Calculations on an O atom (bonded to 2 In and 1 Ga; 3.27 Å from the defect) at an O vacancy holding one H (charge +1; as H on metal; the missing O was bonded to 2 In and 1 Ga; nearest metals Ga at 1.8 Å, In at 2.2 Å, In at 2.3 Å, In at 3.6 Å and Ga at 3.7 Å) in a-In–Ga–Zn–O with cation ratio In:Ga:Zn = 3:2:1 with r2SCAN (remark: not checked against measurements; a learned potential made the glass; without the cell's charged background, about 0.2 eV higher per unit of positive charge; with the core hole its sign may differ) yield an initial-state O 1s binding-energy shift (relative to its element's mean in the defect-free film) of -0.17 eV and an initial-state O 1s binding-energy shift (relative to the same atom without the defect) of 0.23 eV.
Calculations on an O atom (bonded to 2 Ga and 2 Zn; 3.21 Å from the defect) at an O vacancy (charge +2; the missing O was bonded to 1 Ga and 2 Zn; nearest metals Ga at 2.3 Å, Zn at 2.4 Å, Zn at 2.9 Å, Ga at 2.9 Å and Ga at 3.1 Å) in Ga-Zn-O in the amorphous phase (Ga:Zn at. ratio 1:1) with r2SCAN (remark: not checked against measurements; a learned potential made the glass; without the cell's charged background, about 0.2 eV higher per unit of positive charge; with the core hole its sign may differ) yield an initial-state O 1s binding-energy shift (relative to its element's mean in the defect-free film) of 0.81 eV and an initial-state O 1s binding-energy shift (relative to the same atom without the defect) of 0.35 eV.
With r2SCAN, we obtain for an O atom (bonded to 3 Ga; 2.75 Å from the defect) at an O vacancy holding one H (charge -1; as H on metal; the missing O was bonded to 1 In and 2 Ga; nearest metals In at 1.8 Å, Ga at 1.8 Å, Ga at 2.4 Å, Ga at 3.2 Å and Ga at 3.3 Å) in a-In–Ga–Zn–O with cation ratio In:Ga:Zn = 1:4:1 (remark: not checked against measurements; a learned potential made the glass; metals trap two of the electrons, and in HSE06 such forms are almost never as stable as charge +1; without the cell's charged background, about 0.2 eV higher per unit of positive charge; with the core hole its sign may differ) an initial-state O 1s binding-energy shift (relative to its element's mean in the defect-free film) of -0.53 eV and an initial-state O 1s binding-energy shift (relative to the same atom without the defect) of 0.12 eV.
Calculations on an O atom (bonded to 1 Ga and 2 Zn; to 1 Ga and 3 Zn without the defect; 3.04 Å from the defect) at interstitial H (charge +1; as a hydroxyl; nearest metals Zn at 2.5 Å, Zn at 2.6 Å, Zn at 2.6 Å, Zn at 2.7 Å and Zn at 2.7 Å) in Ga-Zn-O in the amorphous phase (Ga:Zn at. ratio 1:5) with r2SCAN (remark: not checked against measurements; a learned potential made the glass; includes a lasting rearrangement of the glass; without the cell's charged background, about 0.2 eV higher per unit of positive charge; with the core hole its sign may differ) yield an initial-state O 1s binding-energy shift (relative to its element's mean in the defect-free film) of 0.63 eV and an initial-state O 1s binding-energy shift (relative to the same atom without the defect) of -0.16 eV.
Calculations on an O atom (bonded to 3 Ga; 3.28 Å from the defect) at an O vacancy (charge +2; the missing O was bonded to 3 Ga; nearest metals Ga at 2.0 Å, Ga at 2.2 Å, Ga at 2.2 Å, Ga at 3.1 Å and Ga at 3.6 Å) in Ga-Zn-O in the amorphous phase (Ga:Zn at. ratio 5:1) with r2SCAN (remark: not checked against measurements; a learned potential made the glass; without the cell's charged background, about 0.2 eV higher per unit of positive charge; with the core hole its sign may differ) yield an initial-state O 1s binding-energy shift (relative to its element's mean in the defect-free film) of -0.51 eV and an initial-state O 1s binding-energy shift (relative to the same atom without the defect) of -0.14 eV.
With r2SCAN, we obtain for an O atom (bonded to 3 Ga and 1 Zn; 2.95 Å from the defect) at interstitial H (charge -1; as H on metal; nearest metals Ga at 1.5 Å, Zn at 2.4 Å, Ga at 2.5 Å, Ga at 2.9 Å and Ga at 3.3 Å) in Ga-Zn-O in the amorphous phase (Ga:Zn at. ratio 2:1) (remark: not checked against measurements; a learned potential made the glass; usually not the lowest form at this charge; without the cell's charged background, about 0.2 eV higher per unit of positive charge; with the core hole its sign may differ) an initial-state O 1s binding-energy shift (relative to its element's mean in the defect-free film) of 0.26 eV and an initial-state O 1s binding-energy shift (relative to the same atom without the defect) of 0.04 eV.
Calculations on an O atom (bonded to 3 Ga; 2.57 Å from the defect) at interstitial H (charge -1; as H on metal; nearest metals Ga at 1.6 Å, In at 2.1 Å, Ga at 3.0 Å, Ga at 3.0 Å and Ga at 3.3 Å) in In-Ga-O in the amorphous phase (In:Ga at. ratio 1:5) with r2SCAN (remark: not checked against measurements; a learned potential made the glass; usually not the lowest form at this charge; without the cell's charged background, about 0.2 eV higher per unit of positive charge; with the core hole its sign may differ) yield an initial-state O 1s binding-energy shift (relative to its element's mean in the defect-free film) of 0.11 eV and an initial-state O 1s binding-energy shift (relative to the same atom without the defect) of -0.49 eV.
Calculations on an O atom (bonded to 2 Ga; to 3 Ga without the defect; 2.88 Å from the defect) at an O vacancy holding one H (charge -1; as H on metal; the missing O was bonded to 3 Ga; nearest metals Ga at 1.5 Å, Ga at 1.8 Å, Ga at 2.2 Å, Ga at 3.3 Å and Ga at 3.4 Å) in amorphous Ga2O3 with r2SCAN (remark: not checked against measurements; a learned potential made the glass; metals trap two of the electrons; without the cell's charged background, about 0.2 eV higher per unit of positive charge; with the core hole its sign may differ) yield an initial-state O 1s binding-energy shift (relative to its element's mean in the defect-free film) of -0.54 eV and an initial-state O 1s binding-energy shift (relative to the same atom without the defect) of -0.41 eV.
With r2SCAN, we obtain for an O atom (bonded to 1 In and 3 Zn; 3.11 Å from the defect) at interstitial H (charge +1; as a hydroxyl; nearest metals Zn at 2.4 Å, Zn at 2.5 Å, In at 2.6 Å, Zn at 2.6 Å and Zn at 3.0 Å) in In-Zn-O in the amorphous phase (In:Zn at. ratio 2:1) (remark: not checked against measurements; a learned potential made the glass; without the cell's charged background, about 0.2 eV higher per unit of positive charge; with the core hole its sign may differ) an initial-state O 1s binding-energy shift (relative to its element's mean in the defect-free film) of 0.24 eV and an initial-state O 1s binding-energy shift (relative to the same atom without the defect) of 0.08 eV.
With r2SCAN, we obtain for an O atom (bonded to 4 Zn; 3.16 Å from the defect) at interstitial H (charge -1; as a hydroxyl; nearest metals In at 2.4 Å, Zn at 2.5 Å, Zn at 2.5 Å, In at 2.6 Å and Zn at 3.4 Å) in In-Zn-O in the amorphous phase (In:Zn at. ratio 1:2) (remark: not checked against measurements; a learned potential made the glass; it may ionize in a larger cell; metals trap two of the electrons, and in HSE06 such forms are almost never as stable as charge +1; without the cell's charged background, about 0.2 eV higher per unit of positive charge; with the core hole its sign may differ) an initial-state O 1s binding-energy shift (relative to its element's mean in the defect-free film) of 0.28 eV and an initial-state O 1s binding-energy shift (relative to the same atom without the defect) of 0.08 eV.
With r2SCAN, we obtain for an O atom (bonded to 1 In and 2 Ga; 3.34 Å from the defect) at an O vacancy (charge 0; the missing O was bonded to 3 Ga; nearest metals Ga at 1.6 Å, Ga at 1.7 Å, Ga at 2.3 Å, Ga at 2.9 Å and Ga at 3.1 Å) in In-Ga-O in the amorphous phase (In:Ga at. ratio 1:2) (remark: not checked against measurements; a learned potential made the glass; with the core hole its sign may differ) an initial-state O 1s binding-energy shift (relative to its element's mean in the defect-free film) of -0.29 eV and an initial-state O 1s binding-energy shift (relative to the same atom without the defect) of 0.03 eV.
Calculations on an O atom (bonded to 1 In and 2 Ga; 3.99 Å from the defect) at an O vacancy with one H 3.7 Å away (charge -1; as H on metal; the missing O was bonded to 1 In and 2 Ga; the metals nearest to the vacant site are In at 1.5 Å, In at 2.0 Å, In at 2.4 Å, In at 3.3 Å and Ga at 3.3 Å) in In-Ga-O in the amorphous phase (In:Ga at. ratio 1:1) with r2SCAN (remark: not checked against measurements; a learned potential made the glass; it may ionize in a larger cell; metals trap two of the electrons, and in HSE06 such forms are almost never as stable as charge +1; without the cell's charged background, about 0.2 eV higher per unit of positive charge; with the core hole its sign may differ) yield an initial-state O 1s binding-energy shift (relative to its element's mean in the defect-free film) of 0.84 eV and an initial-state O 1s binding-energy shift (relative to the same atom without the defect) of -0.01 eV.